First-principles data

Crystal, Space group, Functional, Result
Y3NbO7, #20, HSE, theoretical band gap 4.41 eV
C4H5O4NS, P-1, r2SCAN+rVV10, mean Bader basin volume (C) 8.4 Å³; mean Bader basin volume (H) 5.1 Å³; mean Bader basin volume (O) 16.9 Å³; mean Bader basin volume (N) 13.8 Å³; mean Bader basin volume (S) 4.1 Å³
Rb3PbMn2F9, #164, r2SCAN+U, mean electron mass 2.00 electron masses
RbAgThS3, #63, r2SCAN+rVV10, "electrons per atom (filled shells, Rb 4p) 6.0; band centre from the valence band top (filled shells, Rb 4p) -10.05 eV; electrons per atom (filled shells, Ag 4d) 9.8; band centre from the valence band top (filled shells, Ag 4d) -3.36 eV; electrons per atom (filled shells, Th 6d) 2.3; electrons per atom (filled shells, Th 5f) 0.7"